Simulation summary

Calculations on Sb substituting for Sn in La3RhAl3Sn2 (space group P31m) (1 in 6) with DFT (r2SCAN) yield an electronic DOS in a window of about ±0.4 eV centered on the Fermi energy of 0.452 states/eV per atom.
With r²SCAN+rVV10, we obtain for ReW₃Se₈ (space group No. 44) an electronic DOS in a window of about ±0.4 eV centered on the Fermi energy of 0.203 states/eV per atom.
With v2-sregTM, we obtain for Mg8PdAu2 (space group Immm) an electronic DOS in a window of about ±0.4 eV centered on the Fermi energy of 0.339 states/eV per atom.
With v2-sregTM, we obtain for scandium incorporated on the niobium sublattice (Sc_Nb) (14-fold site) in Mo₃W₂Nb₄ (space group No. 164) (1 in 16) (remark: doubtful: the average over energy may be far from the value at the Fermi level itself, and can even change the other way) an electronic DOS in a window of about ±0.4 eV centered on the Fermi energy of 0.694 states/eV per atom.
Calculations on iron on a lattice site (Fe_Ru) in hexagonal close-packed Ru (1 in 36) with r²SCAN+rVV10 yield an electronic DOS in a window of about ±0.4 eV centered on the Fermi energy of 0.759 states/eV per atom, an electron spin polarization in an energy window around E_F of -0.26 %, a total spin magnetic moment of the cell of 1.939 Bohr magnetons and a maximum site-projected spin moment of 2.819 Bohr magnetons.
With hybrid DFT (HSE06), we obtain for neutral interstitial boron (Bᵢ) in Al₃CuRu₂ (space group No. 129) (24-atom cell) an electronic DOS in a window of about ±0.4 eV centered on the Fermi energy of 0.263 states/eV per atom.
With DFT-PBEsol, we obtain for PtCaGe (space group No. 157) an electronic DOS in a window of about ±0.4 eV centered on the Fermi energy of 0.445 states/eV per atom.
With vdW-DF-cx, we obtain for PdSe (space group No. 84) an electronic DOS in a window of about ±0.4 eV centered on the Fermi energy of 0.428 states/eV per atom.
Calculations on rhodium incorporated on the platinum sublattice (Rh_Pt) (site 3 of 3) in tetragonal AlPt₃ (space group No. 127) (1 in 24) with MS-B86bl yield an electronic DOS in a window of about ±0.4 eV centered on the Fermi energy of 0.549 states/eV per atom.
With HSEsol, we obtain for aluminum incorporated on the cobalt sublattice (Al_Co) in L12 Co₃V (1 in 24) an electronic DOS in a window of about ±0.4 eV centered on the Fermi energy of 0.342 states/eV per atom.
With DFT-PBEsol, we obtain for a neutral missing selenium atom (v_Se) (6-fold site) in ZrSc₆Se₈ (space group No. 139) (30-atom cell) an electronic DOS in a window of about ±0.4 eV centered on the Fermi energy of 0.542 states/eV per atom.
With DFT (r2SCAN), we obtain for Te substituting for Se in Y4AsSe3 (space group Pm-3m) (1 in 12) an electronic DOS in a window of about ±0.4 eV centered on the Fermi energy of 0.434 states/eV per atom.